Simulation summary

rev-vdW-DF2 gives the reaction Ru(EtCp)(dmpd)* → Ru(CH3C(CH)CHC(CH2)CH3)(EtCp)* + H* on Ru(0001) precovered with 5.0 O per nm² (1.59 nm² cell, dmpd: 2,4-dimethylpentadienyl) (remark: this method missed its lab check on clean surfaces' barriers) an activation barrier from the adsorbed reactant of 0.60 eV and an energy of the transition state less that on the clean surface, both relative to the gas of 0.16 eV.
optB88-vdW//rev-vdW-DF2 predicts that the reaction Mo(cyclo[CCHCHCHCH])(CO)2(NO)* → Mo(CO)2(NO)* + cyclo[CCHCHCHCH]* on Mo(321) (remark: the same calculation in rev-vdW-DF2 missed its lab check; the path may rise further; the barrier may be far too high, as the path may not begin at the reactant's lowest pose; only an estimate, as no saddle converged) has an activation barrier from the adsorbed reactant of 1.82 eV.